Calculated properties

hybrid DFT (HSE06) predicts that La2CoSnO6 [Fm-3m] (at 10 GPa) has a net magnetization of 0.09 μB/atom.

WC predicts that IrCo2Ni [P4/mmm] has a net magnetization of 0.99 μB/atom.

PBE+U predicts that CsNa2NiF5 [P4/mbm] has a net magnetization of 0.22 μB/atom.

DFT-PBEsol gives Pb2RuSnO6 [I4/m] a net magnetization of 0.20 μB/atom.

DFT-PBEsol predicts that Ti3Ru2Al3 [Pmm2] (remark: doubtful: the run may have ended in a false, metastable or unconverged electronic or spin state) has a net magnetization of 0.00 μB/atom.

DFT-PBE predicts that CoNi3Cu8 [Pm-3m] has a net magnetization of 0.14 μB/atom.

PBE+D3(BJ) predicts that MgP2TiS6 [C2] (remark: not the ground state) has a net magnetization of 0.17 μB/atom.

DFT-PBEsol predicts that Sr2FeNbO6 (strontium iron niobate) [P4/mmm] has a net magnetization of 0.38 μB/atom.

DFT (LDA) predicts that Fe2PtPdNi8 [P2/m] (+3% (001) biaxial strain) has a net magnetization of 0.97 μB/atom.

DFT-PBEsol predicts that Ru2Ir2Co [R3m] (+4.5% uniaxial strain along [0001], other dimensions held) has a net magnetization of 0.32 μB/atom.

DFT-PBEsol predicts that Ti2CrN3 [C2/m] has a net magnetization of 0.21 μB/atom.

r2SCAN0 gives LiHFePO5 [P-1] (spins ferromagnetic) a net magnetization of 0.56 μB/atom.